First-principles data

According to DFT-r2SCAN, AuH4Na3 (No. 31) has a principal EFG component V_zz at the Au site of -8.79 ×10²¹ V/m², an EFG asymmetry parameter η at the Au site of 0.89, an Au quadrupolar coupling constant C_Q (absolute value) of 116 MHz and a frequency of the uppermost Au NQR line of 65.3 MHz.
According to DFT-r2SCAN, Co3Ti5 (No. 123) has an electron population outside the atomic regions per formula unit of 0.37.
According to HSE06+SOC, electrons as charge carriers in Ba2Ge (No. 62) has a maximum power factor divided by relaxation time at 600 K of 10 ×10¹⁰ W/(m K² s) and a maximum power factor divided by relaxation time at 900 K of 21 ×10¹⁰ W/(m K² s).
According to r2SCAN+SOC, CoMnSe4 (P2/m) has a Mn orbital magnetic moment (spin quantization axis along b) of 0.026 μ_B and an orbital moment μ_L of Mn for spins parallel to [−0.04 0 1] of 0.025 μ_B.
According to DFT-r2SCAN, Nb3Cr2Ru (P4/mmm) has a stiffness coefficient c44 of 36.6 GPa and a stiffness coefficient c66 of 48.3 GPa.
At the DFT-r2SCAN level, BiCeLi2Se4 (No. 10) shows an average Bader charge of Li of 0.91 e, an average Bader charge of Ce of 1.79 e, an average Bader charge of Bi of 1.18 e and an average Bader charge of Se of -1.20 e.
At the DFT-r2SCAN level, cubic double perovskite strontium aluminum niobate (at 600 K) shows a lattice thermal conductivity of 4.3 W/m-K, a phonon thermal conductivity of the isotopically pure crystal of 4.3 W/m-K, a lattice thermal conductivity κ_L for 100 nm grains of 4.0 W/m-K, a lattice thermal diffusivity α_L of 1.3 mm²/s, an anharmonic linewidth/frequency (heat-capacity-weighted, %) of 5.1 and a third-order force as a percentage of the second-order force for classical thermal displacements of 16.
At the r2SCAN with HSE06 band edges level, a Ca-on-Bi antisite in Bi6CaO20V4 (No. 2) (site 2i at 0.42 0.79 0.07) (remark: further charges may be stable) shows an ε(+/−) − E_v of 0.27 eV.
According to r2SCAN with HSE06 band edges, Nb on Mg's site in Mg4Nb2O9 (P-3c1) (site 4d at 1/3 2/3 0.31, in the growth that favours it most) has a defect formation energy ΔH_D,q (q = -3, E_F = E_V) of 16.78 eV.
According to r2SCAN+SOC, NaCaVF6 (P42nm) has a MAE per unit volume of 0.11 MJ/m³ and a magnetic anisotropy ΔE of 0.085 meV per magnetic atom.
According to DFT-r2SCAN, the 193Ir nuclear gamma resonance (NGR) spectrum of IrLa4Pt (No. 15) has a quadrupole splitting ΔE_Q of Ir of -5.44 mm/s, a principal EFG component V_zz at the Ir site of -33.2 ×10²¹ V/m² and an EFG asymmetry parameter η at the Ir site of 0.62.
According to DFT-r2SCAN, IrO6Sr3Y (No. 167) has an electron polaron effective mass of 4.2 mₑ.
According to DFT-r2SCAN, Au2GaSr (No. 166) has a VLT (10 nm film) of 47 %.
According to r2SCAN+rVV10, Bi2In6Ir (No. 38) has a principal EFG component V_zz at the Ir site of -2.77 ×10²¹ V/m², an EFG asymmetry parameter η at the Ir site of 0.39, an Ir quadrupolar coupling constant C_Q (absolute value) of 54.6 MHz, a frequency of the uppermost Ir NQR line of 28.0 MHz and an EFG asymmetry parameter η at the Bi site of 0.39.
According to DFT-r2SCAN, B4Ca2IrRh4 (No. 69) has an Ir quadrupolar coupling constant C_Q (absolute value) of 507 MHz, a frequency of the uppermost Ir NQR line of 258 MHz and a principal EFG component V_zz at the B site of 0.85 ×10²¹ V/m².
According to r2SCAN with HSE06 band edges, Cl at the O position in strontium metavanadate (No. 12) (site 4i at 0.32 0 0.85, in the growth that favours it most) (remark: further charges may be stable; The perfect crystal gains by a distortion that a defect or a carrier set off in another calculation, so it is probably unstable at 0 K, and these numbers are for the undistorted form) has a defect formation energy at mid-gap of 0.23 eV.
At the r2SCAN+SOC level, Ti2V (No. 11) shows a MAE per unit volume of 0.0065 MJ/m³ and a magnetic anisotropy ΔE of 0.0020 meV per magnetic atom.
At the r2SCAN+rVV10 level, YAuGeTe3 (P21/m) shows a principal EFG component V_zz at the Au site of 29.1 ×10²¹ V/m², an EFG asymmetry parameter η at the Au site of 0.51, an Au quadrupolar coupling constant C_Q (absolute value) of 385 MHz and a frequency of the uppermost Au NQR line of 201 MHz.
At the DFT-r2SCAN level, Co2Ir (No. 71) shows an EFG asymmetry parameter η at the Co site of 0.20, a principal EFG component V_zz at the Ir site of -8.78 ×10²¹ V/m² and an EFG asymmetry parameter η at the Ir site of 0.47.
According to G0W0@HSE06, FO5PbSeV (No. 61) (on the r2SCAN structure) has a calculated direct band gap of 5.02 eV.
At the r2SCAN+SOC level, Ni2Rh2Ru (No. 164) shows a MAE per unit volume of -0.15 MJ/m³ and a magnetic anisotropy ΔE of -0.030 meV per magnetic atom.
According to DFT-r2SCAN, the 197Au Mössbauer spectrum of CaNiAuSi2 (I-4m2) has a quadrupole splitting ΔE_Q of Au of 0.18 mm/s, a principal EFG component V_zz at the Au site of 1.69 ×10²¹ V/m² and an EFG asymmetry parameter η at the Au site of 0.00.
At the DFT-r2SCAN level, the 193Ir nuclear gamma resonance (NGR) spectrum of Al2Ir2Mg (No. 127) shows a quadrupole splitting ΔE_Q of Ir of -5.12 mm/s, a principal EFG component V_zz at the Ir site of -33.0 ×10²¹ V/m² and an EFG asymmetry parameter η at the Ir site of 0.17.
At the r2SCAN+rVV10 level, α-germanium telluride shows a C33 of 40.3 GPa, a C44 of 34.5 GPa and a C66 of 40.8 GPa.
At the DFT-r2SCAN level, the 193Ir Mössbauer spectrum of Rh6IrPt5 (Immm) shows a quadrupole splitting ΔE_Q of Ir of 0.14 mm/s.
At the DFT-r2SCAN level, a neutral vacancy on the Ga sublattice in luzonite-type In0.25Ga0.75P (Ga-rich) (remark: ends as P on Ga's site beside a vacancy of P) shows a formation energy E_f of 4.10 eV.
At the r2SCAN with HSE06 band edges level, Nb at the Hf position in B6HfO18Sr7 (No. 148) shows an ε(+/0) − E_v of 3.51 eV, an E_c − ε(+/0) of 2.61 eV, an ε(0/−) − E_v of 4.42 eV, an E_c − ε(0/−) of 1.71 eV, an ε(−/2−) − E_v of 5.24 eV and an E_c − ε(−/2−) of 0.88 eV.
At the DFT-r2SCAN level, Ti3CrIr2 (P4/mmm) shows a mean spins by Hirshfeld partitioning (Cr) of 1.02 μB.
At the DFT-r2SCAN level, Au2GeSiY2 (No. 187) shows a principal EFG component V_zz at the Ge site of -2.32 ×10²¹ V/m², a Ge quadrupolar coupling constant C_Q (absolute value) of 11.0 MHz and a frequency of the uppermost Ge NQR line of 1.84 MHz.
At the DFT-HSE06 level, an Ag-on-Tl antisite in AgTeTl (No. 62) shows an ε(0/2−) − E_v of 0.99 eV and an E_c − ε(0/2−) of 0.10 eV.
At the DFT-r2SCAN level, Al5CuTi6 (No. 65) shows an asymptotic Curie temperature of 235 K.
At the r2SCAN+SOC level, Fe4Ni15Cu (P4/mmm) shows a MAE per unit volume of -0.19 MJ/m³ and a magnetic anisotropy ΔE of -0.014 meV per magnetic atom.